Simulation summary

At the PET-OMat-S (machine-learned potential) level, rhombohedral Al<sub>4</sub>GaN<sub>2</sub>Sb<sub>3</sub> (R3m, #160) shows a lowest Γ-point phonon frequency excluding acoustic modes (imaginary reported as negative) of 36.88 1/cm.

According to PET-OMAD-S (machine-learned potential), rhombohedral MoLi<sub>3</sub>O<sub>3</sub>H<sub>3</sub> (R3, #146) has a lowest Γ-point phonon frequency excluding acoustic modes (imaginary reported as negative) of 214.4 1/cm.

According to GGA-PBEsol, rhombohedral ordered Hg<sub>0.5</sub>Mg<sub>0.5</sub>S (R3m, #160) has a lowest Γ-point phonon frequency excluding acoustic modes (imaginary reported as negative) of 43.16 1/cm.

According to MACE-MPA-0 (machine-learned potential), rhombohedral Zr<sub>5</sub>C<sub>4</sub> (zirconium carbide) (R-3m, #166) has a lowest Γ-point phonon frequency excluding acoustic modes (imaginary reported as negative) of 81.06 1/cm.

According to WC, cubic Cd-In compound Cd<sub>3</sub>In (Pm-3m, #221) (biaxial ε<sub>∥</sub> = +0.8%, (001) plane) has a lowest Γ-point phonon frequency excluding acoustic modes (imaginary reported as negative) of 66.98 1/cm.

According to HISS, tetragonal Hf-Ti-Nb-Sn compound HfTiNbSn (P4mm, #99) has a lowest Γ-point phonon frequency excluding acoustic modes (imaginary reported as negative) of 126.0 1/cm.

At the rev-vdW-DF2 level, monoclinic Au<sub>2</sub>N<sub>2</sub>C<sub>2</sub>SO (Pm, #6) shows a lowest Γ-point phonon frequency excluding acoustic modes (imaginary reported as negative) of 45.79 1/cm.

At the PET-MAD-S 1.6 (machine-learned potential) level, cubic LiRb2NF6 (Fm-3m) shows a lowest Γ-point phonon frequency excluding acoustic modes (imaginary reported as negative) of -337.7 1/cm.

At the PET-MAD-S 1.6 (machine-learned potential) level, W4SiC (P4/mcc) shows a lowest Γ-point phonon frequency excluding acoustic modes (imaginary reported as negative) of 95.78 1/cm.

According to HSE06+D3(BJ), triclinic C<sub>6</sub>F<sub>8</sub>O<sub>4</sub> (P-1, #2) has a lowest Γ-point phonon frequency excluding acoustic modes (imaginary reported as negative) of 33.66 1/cm.

At the SevenNet-0 (machine-learned potential) level, hexagonal Hf-Rh-Pb compound Hf<sub>6</sub>RhPb<sub>2</sub> (P-62m, #189) shows a lowest Γ-point phonon frequency excluding acoustic modes (imaginary reported as negative) of 38.42 1/cm.

At the PET-OMat-S (machine-learned potential) level, CuFeP2 (P21/m) shows a lowest Γ-point phonon frequency excluding acoustic modes (imaginary reported as negative) of 82.77 1/cm.